{"compound": "cubic VFeSb", "method": "PET-OMat-S (machine-learned potential)", "isotropic shear modulus μ (Hill approximation) [GPa]": 61.01, "E_VRH [GPa]": 161.2, "single-crystal elastic constant C11 [GPa]": 280.7, "single-crystal elastic constant C12 [GPa]": 84.89, "single-crystal elastic constant C44 [GPa]": 44.02, "ν_VRH": 0.321}
{"compound": "CoNiAl2", "space_group": "#123", "method": "SevenNet-0 (machine-learned potential)", "wavenumber of the lowest-lying optical phonon at the Brillouin zone centre (negative if imaginary) [cm⁻¹]": 103.2}
{"compound": "CaCdZnS3", "space_group": "#8", "method": "PBEsol+U", "remark": "doubtful", "directionally averaged hole effective mass (harmonic mean) [m_e]": 0.634}
{"compound": "Li4CaSb2", "space_group": "#166", "method": "PET-OMat-S+D3(BJ) (machine-learned potential)", "cell volume per atom [Å^3/atom]": 20}
{"compound": "ThCdNAs", "space_group": "R-3m", "system": "+0.75% uniaxial strain along [11-20]", "method": "DFT-r2SCAN", "remark": "without LO-TO splitting", "top zone-centre optical mode [cm⁻¹]": 540}
{"compound": "TaZn2", "space_group": "Immm", "system": "on the lattice of TaPd2", "method": "DFT-HSE06", "density of states within about 0.2 eV of the Fermi energy [states/eV per atom]": 0.732, "mean Fermi velocity ⟨vF⟩ [10⁵ m/s]": 3.770}
{"compound": "AuIn2", "space_group": "#225", "method": "MACE-MPA-0 (machine-learned potential)", "wavenumber of the lowest-lying optical phonon at the Brillouin zone centre (negative if imaginary) [cm⁻¹]": 105.3}
{"compound": "Pb2Si3", "space_group": "C2/m", "method": "DFT-PBEsol", "density of states within about 0.2 eV of the Fermi energy [states/eV per atom]": 0.107, "isotropic shear modulus μ (Hill approximation) [GPa]": 28.87, "E_VRH [GPa]": 73.34, "ν_VRH": 0.270, "polycrystalline longitudinal sound velocity [km s⁻¹]": 3.845, "transverse elastic wave velocity in the polycrystal [km s⁻¹]": 2.158}
{"compound": "Sc2AsBi", "space_group": "#194", "system": "pressure: 1.5 GPa", "method": "DFT-r2SCAN", "wavenumber of the lowest-lying optical phonon at the Brillouin zone centre (negative if imaginary) [cm⁻¹]": 61.27}
{"compound": "In2Al3N5", "space_group": "#160", "system": "pressure: 10 GPa", "method": "DFT-HSE06", "computed min. direct gap [eV]": 2.238}
{"compound": "Hf4CB3", "space_group": "P4/mmm", "method": "DFT (LDA)", "formation energy [eV atom⁻¹]": -0.6}
{"compound": "CdHgZn2Se4", "space_group": "#8", "system": "under uniaxial strain of +2% in the [100] direction", "method": "DFT-PBEsol", "energy difference ΔE with respect to the unstrained lattice [meV per atom]": 1.742, "stress along the uniaxial loading direction (positive for tension) [GPa]": 1.115}